First-principles data

A free-standing 1.68 nm thick (10-10) film of MoP (P-6m2) (12 atomic layers, unlike faces with the top one P-terminated) was studied in RPBE on rescaled r²SCAN geometries (remark: not checked against measurements), where its excess energy over the bulk crystal (0 K) equals 0.209 eV/atom and its excess energy per nominal surface area (0 K) equals 1.93 J/m².

A free-standing [110] nanowire (d = 1.26 nm) of WSi2 (I4/mmm) (42 atoms per unit cell, composition W14Si28) was studied in r2SCAN, where its share of the bulk's bonds lost in the ideal cut (bonds of up to 3.13 Å) equals 20 % and its share of undercoordinated atoms in the ideal cut equals 64 %.

Within r2SCAN, the (11-22) twin boundary in WC-type WC is found to have a radius of the largest interstitial hole, to the nearest nucleus of 1.82 Å.

the loss of one F atom from adsorbed SiClF to the Ni/Si-terminated NiSi(111) surface, leaving SiCl* and F* was studied in harmonic transition-state theory on optB88-vdW//rev-vdW-DF2 (remark: the same calculation in rev-vdW-DF2 missed its lab check on barriers; the surface itself rearranges), where its log10 of the forward rate constant in s⁻¹ (200 °C) equals 6.7, its log10 of the forward rate constant in s⁻¹ (300 °C) equals 7.7, its log10 of the forward rate constant in s⁻¹ (400 °C) equals 8.4 and its log10 of the backward rate constant in s⁻¹ (300 °C, per site at unit coverages) equals 2.0.

Within ωB97M-V//ωB97X-D3(BJ), the gas-phase dissociative electron attachment e⁻ + In(NEtMe)2 → In(NEtMe)⁻ + NEtMe (remark: not checked against measurements) is found to have a thermochemical threshold energy at 0 K of 0.53 eV.

The reaction HCl(g) → Cl(surface) + 1/2 H2(g) on palladium (110) surface, bare before adsorption, with 2.3 × 10¹⁴ Cl atoms/cm² adsorbed (0.86 nm^2 surface supercell) was studied in RPBE//r²SCAN+rVV10 (remark: r2SCAN+rVV10 missed its lab check; its electronic state is in doubt; r2SCAN+rVV10's magnetism here may be an artefact), where its mean reaction energy (from zero up to this coverage) equals -0.60 eV.

Within HSE06 (partly with r²SCAN force constants) + T-matrix and Boltzmann transport, the F_Si defect in Si (1 × 10²⁰ cm⁻³ neutral defects, each with 1 unpaired electron and F off the site, effectively an interstitial with an adjacent vacancy) (remark: the same calculation in r2SCAN missed its lab check; leaves out scattering by the defect's spin or reorientation; rough, as its spin state depends on the k-points; rough, as an atom is too loosely held to be harmonic) is found to have a mean phonon-defect scattering rate (1 THz) of 0.93 ns⁻¹, a mean phonon-defect scattering rate (1.5 THz) of 10 ns⁻¹, a mean phonon-defect scattering rate (2 THz) of 280 ns⁻¹, a mean phonon-defect scattering rate (3 THz) of 140 ns⁻¹, a mean phonon-defect scattering rate (4 THz) of 160 ns⁻¹ and a mean phonon-defect scattering rate (6 THz) of 190 ns⁻¹.

CHF=CH(g) dissociating to CHFC(g) and H(g) (parent molecule: 2-fluorovinyl radical) was studied in B2GP-PLYP-D3(BJ)//ωB97X-D3(BJ) (remark: not checked against measurements), where its bond dissociation energy at 0 K equals 4.07 eV.

the WF3(NH2)⁺ + F + 2e⁻ channel in electron ionization of gaseous WF4(NH2) was studied in r²SCAN-D4//ωB97X-D3(BJ) (remark: not checked against measurements), where its thermochemical threshold energy at 0 K equals 13.07 eV.

Within HSE06 ΔSCF on r²SCAN+rVV10 geometries, a C atom (bonded to 3 H and Si; one of 3 alike) of intact adsorbed trimethyl(pyrrolidino)silane on a-HfO2 (6.7 OH/nm²) (surface coverage 0.84 nm⁻²) (remark: its lab check passed, but had no case like this; one small patch, and a learned potential made the glass) is found to have a core-level C 1s binding energy (from the vacuum level of the adsorbate-free surface, calibrated to one measured line) of 289.11 eV.

Al randomly substituted for Ta in TaN (P-6m2) (defect-to-lattice-site ratio 5.9:100, corresponding to 12% of the tantalum positions) was studied in PBEsol, where its typical distance from Al to the nearest Al equals 3.01 Å, its typical distance from Al to the nearest Ta equals 2.82 Å, its typical distance from Al to the nearest N equals 2.14 Å, its typical distance from Ta to the nearest Ta equals 2.85 Å, its typical distance from Ta to the nearest N equals 2.19 Å and its typical distance from N to the nearest N equals 2.84 Å.

Within rev-vdW-DF2, HCOOH* dissociation to HCOO* + H* at the (321) surface of molybdenum (remark: not checked against measurements) is found to have a reaction energy (each species adsorbed separately) of -1.40 eV.

Within r²SCAN-D4/SMD//B3LYP-D4, the aqueous cleavage of the Si-C bond of Si(OH)3-CH2NH2 (a cluster model of a low-k film, as made or after a plasma) by OH⁻ (microsolvated by 3 extra waters, 1 mol/L etchant, associative route) (remark: this method missed its lab check) is found to have a Gibbs energy barrier at 25 °C (largest rise from the reactants or any minimum reached first) of 104.3 kJ/mol and a log10 of the Eyring rate per bond in s⁻¹ (25 °C, 1 mol/L of etchant) of -5.5.

Within r²SCAN ΔSCF on r²SCAN+rVV10 geometries, a Si atom (in SiH2; bonded to 2 H, and to 2 O of the surface) of the adsorbed product of the step O-H* + O-SiH3* → (O)2SiH2* + H2 (earlier: SiH3(NiPr2) binds at O-H and loses NiPr2 as HNiPr2) on a-InGaZnO4 (6.9 OH/nm²) (surface coverage 0.86 nm⁻²) (remark: not checked against measurements; one small patch, and a learned potential made the glass; the surface is metastable, as it has a lower form; the product may have lower forms) is found to have a core-level Si 2p3/2 binding-energy shift (relative to Si bonded to 3 H and N in gaseous SiH3(NiPr2)) of -0.37 eV, an initial-state part of the Si 2p3/2 shift (relative to Si bonded to 3 H and N in gaseous SiH3(NiPr2)) of 0.36 eV and a final-state (screening) part of the Si 2p3/2 shift (relative to Si bonded to 3 H and N in gaseous SiH3(NiPr2)) of -0.73 eV.

The Si_i defect in β-Si3N4 (P63/m) (charge +3, spin 1/2, about Cs symmetry, nucleus: Si with 4 N at 1.64 to 1.81 Å and 2 Si at 2.44 to 2.46 Å, part of the defect, 2.46 Å from the atom with the most spin) was studied in PBEsol on HSE06 geometries, where its net spin on the atom (in its Voronoi cell) equals 0.005 electrons.

gaseous WF3(OH) (name: trifluoro(hydroxo)tungsten) was studied in PBE0-D3(BJ)//ωB97X-D3(BJ), where its electronic energy of the triplet relative to the singlet equals 0.36 eV.

(3-aminopropyl)triethoxysilane adsorbed on bare TiN(100) slab (10 Pa gas pressure, 1.16 nm² cell) was studied in transition-state theory on rev-vdW-DF2//r²SCAN+rVV10 (remark: not checked against measurements; crowded by its periodic images), where its log10 of the equilibrium fractional coverage by the intact molecule, ignoring reactions (250 °C) equals 0.0.

gaseous PO2F⁻ (doublet, anion of: fluorodioxophosphorus) was studied in ωB97X-D3(BJ), where its P-O distance (center to ligand) equals 1.496 Å, its P-F distance equals 1.643 Å, its F-P-O angle equals 106 degrees and its O-P-O angle equals 124 degrees.

CH2CHI/Ir(111) was studied in rev-vdW-DF2 (remark: some starts fell apart, so it may be short-lived), where its shortest bond from adsorbate C to surface Ir equals 2.07 Å, its shortest bond from adsorbate I to surface Ir equals 2.66 Å, its longest C-H bond length within the adsorbate equals 1.10 Å, its C-C bond length within the adsorbate equals 1.42 Å and its C-I bond length within the adsorbate equals 2.20 Å.

Within r2SCAN, an In atom (bonded to 5 O; 2.14 Å from the defect) at an O vacancy (charge +2; the missing O was bonded to 4 In; nearest metals In at 2.1 Å, In at 2.2 Å, In at 2.3 Å, In at 2.7 Å and In at 3.5 Å) in am-In2O3 (remark: not checked against measurements; a learned potential made the glass; the structure isn't a minimum in HSE06; includes a lasting rearrangement of the glass; without the cell's charged background, about 0.2 eV higher per unit of positive charge; with the core hole its sign may differ) is found to have an initial-state In 1s binding-energy shift (relative to its element's mean in the defect-free film) of 0.34 eV and an initial-state In 1s binding-energy shift (relative to the same atom without the defect) of 0.39 eV.

Within PBEsol with a finer k-mesh on r²SCAN+rVV10 geometries, a short-circuited Ru(0001)/Hf0.5Zr0.5O2(111)/Ru(0001) capacitor with a polar Pca2_1 film (6 cation planes thick, ordered alloy, hcp Ru strained to fit the film, abrupt single-domain model, polarization counted from cubic fluorite, with 1/4 O removed for each outermost cation at its top interface, at the top electrode) (remark: the same calculation in r2SCAN+rVV10 missed its lab check; includes any change in the interface's bonding) is found to have a change in the electron barrier on polarization switching (pointing away from the electrode minus toward it) of -0.17 eV.

W(NtBu)2(NMe2)2 adsorbed on bare W(110) (molecular adsorbate, areal density 0.67 nm⁻²) was studied in r²SCAN+rVV10 (remark: partly dissociated, with a bond stretched by over 18%; at best metastable, as a reacted form is lower in r2SCAN+rVV10), where its deformation energy of the surface equals 0.96 eV, its deformation energy of the adsorbate equals 7.03 eV, its interaction energy of the deformed adsorbate and surface equals -13.05 eV and its nonlocal dispersion term of the adsorption energy equals -1.77 eV.

Within BEEF-vdW on rescaled rev-vdW-DF2 geometries, the Cu_Ni defect 0.2 Å beneath the Al/Ni-terminated (110) surface of NiAl (remark: the same calculation in rev-vdW-DF2 missed its lab check on pure metals) is found to have a substitution energy (Cu taken from solid Cu, Ni returned to ferromagnetic solid Ni) of 0.47 eV and a segregation energy (from the like site 4.2 Å deep, negative if this site is favored) of -0.40 eV.

Within B3LYP-D4/C-PCM, the third transition state in the aqueous cleavage of the Si-N bond of Si(NH2)3-NHSi(NH2)3 (a cluster model of silicon nitride) by OH⁻ (3 further explicit waters, etchant at 1 mol/L, associative path; at this point: H transfer) is found to have a Si-N distance (bond to the leaving group) of 1.899 Å and a magnitude of the imaginary frequency of 946 cm-1.